Computed values

| Formula | System | Theory | Remark | Forward activation energy from the Arrhenius equation at 250 °C [eV] | Decadic logarithm of the rate constant for the forward step in s⁻¹ at 250 °C | log10 of the forward turnover frequency in s⁻¹ at 250 °C, neglecting the reverse reaction |
|---|---|---|---|---|---|---|
| clean ruthenium (0001) surface | reaction C6H17N2Si* → CH2* + C5H15N2Si* at a full inhibitor layer of bis(dimethylamino)dimethylsilane (bound by SiMe2(NMe2)2 → SiC6H17N2* + ½ H2; 1.9 per nm²), in-plane cell area 1.57 nm² | transition-state theory on optB88-vdW//r²SCAN+rVV10 | r2SCAN+rVV10 missed its lab check on layers' densities and losses; with estimated vibrations | 0.33 | 9.6 | 9.6 |